crystal, symmetry, case, method, surface energy σ [J m⁻²]
LaRh3B, Pm-3m, "(111) surface, ending in half a plane of B over LaRh3", r²SCAN, 1.86
SrMgSi(101) surface, "Pnma, no. 62", "outermost layer SrSi, subsurface Sr", r²SCAN, 0.73
Sc2NiGeSi(20-1) surface, "C2/m, no. 12", "outermost layer Sc, subsurface Si", r²SCAN, 1.24
NdOs4B4(110) surface, "P42/n, no. 86", "outermost layer half a layer of Nd, subsurface B", r²SCAN, 2.29
SrMg2N2(10-11) surface, "P-3m1, no. 164", "outermost layer Mg, subsurface N", r²SCAN, 0.84
NdRuAsO(100) surface, "P4/nmm, no. 129", "outermost layer NdRuAsO, subsurface NdRuAsO", r²SCAN, 1.56
Rh2Sn, Pnma, "(210) surface, ending in RhSn over Rh", r²SCAN, 1.48
La3P2Te(0001) surface, "P-3m1, no. 164", "outermost layer half a layer of Te, subsurface La", r2SCAN+rVV10, 1.17
Sr2Ni(SeO3)3(1-10) surface, "P-1, no. 2", "outermost layer O, subsurface SeO", r2SCAN+U, 0.35
YCo12B6, R-3m, "(10-11) surface, ending in half a plane of Y over 2 Co", r²SCAN, 2.55
BaNi(SO4)2, C2/m, "(110) surface, ending in O over S, O and 2 O", r2SCAN+U, 0.68
RbSb2(PO4)(SO4)2(010) surface, "P-1, no. 2", "outermost layer half a layer of O, subsurface half a layer of O and OS", r²SCAN, 0.18
YAu2GaAl(100) surface, "P4/nmm, no. 129", "outermost layer YAu2GaAl, subsurface YAu2GaAl", r²SCAN, 1.31
Y5Tl3, P63/mcm, "(10-11) surface, ending in Y over YTl", r²SCAN, 1.12
MgIr3Ga2(100) surface, "P4/mmm, no. 123", "outermost layer half a layer of MgGa2, subsurface 3 Ir", r²SCAN, 2.22
Sn3GeO8(001) surface, "Immm, no. 71", "outermost layer 2 O, subsurface Sn3GeO4", r²SCAN, 1.26
ZnNi(CN)4, P42/mcm, "(111) surface, ending in half a plane of Ni over ZnCN", r²SCAN, 0.65
Mn(110) surface, "I-43m, no. 217", "outermost layer 2 Mn, subsurface 2 Mn and Mn", r²SCAN, 1.60
Ba2TeSe(21-34) surface, "R-3m, no. 166", "outermost layer Ba2TeSe, subsurface Ba2TeSe", r2SCAN+rVV10, 0.59
In4Se3S(010) surface, "Pmn21, no. 31", "outermost layer 2 In, subsurface 2 Se", r2SCAN+rVV10, 0.10
LaOs2Si2(101) surface, "I4/mmm, no. 139", "outermost layer half a layer of La, subsurface Os", r²SCAN, 2.35
AgAs3O8(110) surface, "C2/m, no. 12", "outermost layer half a layer of AgAs, subsurface 2 O", r²SCAN, 0.61
ScTi3N4, Cmmm, "(110) surface, ending in half a plane of ScTi over 2 N", r²SCAN, 2.95
La5Sb3(10-10) surface, "P63/mcm, no. 193", "outermost layer Sb, subsurface La", r2SCAN+rVV10, 0.96